Computed values

BaAu2Al3 (C2/m) by r2SCAN => electronic density of states at the Fermi level N(EF) 0.39 per eV per atom
YRhAl5 (P4/mmm) by r2SCAN => electronic density of states at the Fermi level N(EF) 0.26 per eV per atom
Sr2Ag4InSn3 (P-4m2) by r2SCAN => electronic density of states at the Fermi level N(EF) 0.42 per eV per atom
Hf2IrAu (P4/mmm) by r2SCAN => electronic density of states at the Fermi level N(EF) 0.70 per eV per atom